At the r2SCAN+rVV10 with PBEsol's Born charges and ε∞ level, Ba-substituted rocksalt SrO (8 Ba_Sr per 16-f.u. cell) (one quasi-random atomic arrangement, lattice vectors frozen at their stress-free values, symmetry P1, pseudo-cubic axes a, b, c from shortest to longest, one domain at 0 K) (remark: this method missed its lab check) shows a lowest principal static permittivity of 33.4, a middle principal static permittivity of 37.5 and a highest principal static permittivity of 42.6.

According to PBEsol, the vacancy-germanium pair ($\mathrm{V_{Sc}}$–$\mathrm{Ge_{Sc}}$) in cubic scandium oxide (most stable configuration on the diffusion path) (remark: a rival form or path lies close; not checked against measurements) has a relaxation volume (charge -2, Fermi level at the valence band top) of 1.7 Å³ and a relaxation volume (charge -2, Fermi level at the conduction band bottom) of -0.3 Å³.

According to r2SCAN + one-dimensional multiphonon theory with HSE06 coupling, the lithium-boron pair ($\mathrm{Li_{Ga}}$–$\mathrm{B_{Ga}}$) in gallium nitride (GaN) (total magnetization (μB): 1 for q = -1, 0 for q = -2) (remark: depends on where the coupling is taken; such values missed their lab check badly, and real capture can be far faster) has a direct multiphonon capture cross-section at 300 K (electron capture at charge -1) of 2e-22 cm².

According to HSE06, the gallium-gold pair ($\mathrm{Ga_{Si}}$–$\mathrm{Au_{Si}}$) in silicon (Si) (charge +1, spin 1/2, about Cs symmetry, nucleus: Si with 4 Si at 2.33 to 2.36 Å, 6.14 Å from the atom with the most spin, mean of 2 alike) (remark: the isotropic part lacks core polarization) has an isotropic ²⁹Si hyperfine coupling a of -8.22 MHz and an axial ²⁹Si hyperfine coupling b (A∥ = a + 2b) of -4.10 MHz.

According to r2SCAN+rVV10, initially bare InP(110), after adsorbing 24.5 O per nm² (1.47 nm² cell) (remark: a rebuilt layer, which a real surface needn't reach; this method missed its lab check on level shifts) has a shift of the vacuum level from the unmodified surface (against the potential deep in the slab) of 1.62 eV.

At the ωB97X-D3(BJ) level, the product complex of the gas-phase ligand exchange Pt(MeCp)(CH3)3 + TiCl4 → Pt(MeCp)(CH3)2Cl + Ti(CH3)Cl3 (multiplicity: singlet) shows a Ti-C distance (bond that the reaction forms) of 2.05 Å and a Ti-C Mayer bond order (bond that the reaction forms) of 1.22.

At the harmonic transition-state theory on r2SCAN+rVV10//rev-vdW-DF2 level, the dissociative step Si$_{2}$Cl$_{6}$* → 2 SiCl$_{3}$* on the Si-terminated NbSi$_{2}$(10-12) slab precovered to 3.9 Si nm⁻² (cell cross-section 1.53 nm^2) (remark: the same calculation in rev-vdW-DF2 missed its lab check on clean surfaces' barriers; the surface itself rearranges; the search may have missed a lower arrangement of the layer; DFT didn't follow the whole path) shows a log10 of the backward rate constant in s⁻¹ (300 °C, per site at unit coverages) of -6.4.

At the RPBE ΔSCF on r2SCAN+rVV10 geometries level, a surface Ta atom (bonded to 3 N, and to O of the adsorbate; 0.1 Å above the adsorbate-free surface's top heavy atom) beside adsorbed atomic O on structurally distorted (100)-oriented cubic TaN with a bare surface (coverage = 0.65/nm2) (remark: its lab check passed, but had no case like this; the thin slab distorts; the surface is metastable, as it has a lower form; a lower magnetic state wasn't used; the slab is probably too thin, so it may be 0.4 eV off; its calibration, in a metal, may not carry over; a bond of the surface opens) shows a core-level Ta 4f7/2 binding energy (from the Fermi level, calibrated to one measured line) of 24.05 eV.

At the G0W0@ωB97X-D3(BJ)//ωB97X-D3(BJ) level, gaseous GeCl2(py) (name: dichloro(pyridine)germanium) shows a binding energy of occupied level 13 (counted from the highest, with levels of like energy grouped) of 16.8 eV, a binding energy of occupied level 14 (counted from the highest, with levels of like energy grouped) of 17.1 eV, a binding energy of occupied level 15 (counted from the highest, with levels of like energy grouped) of 17.4 eV and a binding energy of occupied level 16 (counted from the highest, with levels of like energy grouped) of 19.0 eV.

At the r2SCAN level, an oxygen divacancy ($\mathrm{V_{O}}$–$\mathrm{V_{O}}$) in monoclinic hafnium oxide [P2$_{1}$/c] (O sites with 4 Hf ligands, mean bond length 2.20 Å, and 4 Hf ligands, mean bond length 2.20 Å, net spin moment 0 μB when the charge is -2 and 1 μB when it is -3) (remark: the spin is unsure; one charge would lose its carrier to a band; such energies were too low in their lab check) shows a vertical photoionization energy (electron release from charge -3) of 0.28 eV.

According to RPBE ΔSCF on r2SCAN+rVV10 geometries, an As atom (bonded to 4 Ta of the surface) of reacted AsH3 (split into As (on Ta) and 3 × H (on Ta)) on pristine Ta(110) (coverage = 0.81/nm2) (remark: its lab check passed, but had no case like this; its calibration, in a metal, may not carry over; other products may be lower) has a core-level As 3d5/2 binding energy (from the Fermi level, calibrated to one measured line) of 39.84 eV.

At the ωB97M-V/C-PCM//B3LYP-D4 level, Si–N bond scission by NH$_{4}$⁺/HF$_{2}$⁻ in water for the Si(NH$_{2}$)$_{2}$F-NHSiH$_{3}$ cluster model of silicon nitride (1 M pre-complexed etchant, +3 explicit H2O, associative route) (remark: this method missed its lab check; in ωB97M-V/SMD it lies below a neighboring minimum, so is no barrier from that side) shows a Gibbs energy of the first transition state relative to the separated reactants (Si-F forms, 25 °C) of 37.6 kJ/mol.